DFT results

Si migration along the Si⁰–Si²⁺–O path at the Si(111)/SiO₂ interface under -2.0% strain (model A, entry 28, Si–Si = 2.46 Å, ∠Si–O–Si = 136°) | HSE06 (CP2K, on a learned potential's structure) | formation energy (reference: atom in c-Si) 2.60 eV
H2FSi-OSiF3 | CCSD(T) at the basis limit | energy of reaction with atomic F -0.572 eV
adsorbed oxygen on a single-layer Rh skin on Ru(0001) (slab strained by +4%) | r²SCAN (our DFT code, free layers: 2, k points: 12, layers: 4) | adsorption energy E_ads of O at 1/4 monolayer -2.12 eV | ΔWF at 1/4 ML coverage 0.36 eV
sulfur diffusing across site 13 along the 136° Si³⁺-O-Si⁴⁺ bridge at the SiO₂/Si(110) interface (model C) | HSE06 (VASP, on relaxed structures, cutoff ev: 600, fock grid: Normal, force limit: 0.02) | energy barrier for the hop 1.41 eV
Cu Σ5(210) GB + V_Cu (loose site) + S_Cu (tight site) | r²SCAN | excess volume ΔV/A 1.37 angstrom | resistance-area product 0.852 fΩ m²
Σ13(320) grain boundary in Rh with S in hole 1 and P for its roomy atom and P for its tight atom | r²SCAN (our DFT code, on a learned potential's structure, mesh ang: 32) | average segregation energy per defect -1.39 eV | grain boundary energy -0.98 J/m^2
Σ9(114) copper bicrystal with oxygen occupying grain-boundary interstice 1 | r²SCAN (our DFT code, on a learned potential's structure, mesh ang: 32) | average segregation energy per defect -0.75 eV
Mo Σ17(530) GB (form 2, loose-site vacancy + tight-site vacancy) | PET-MAD (a learned potential, grain ang: 11) | average segregation energy per defect -1.52 eV | grain boundary energy 3.192 J/m^2 | excess volume ΔV/A 0.562 angstrom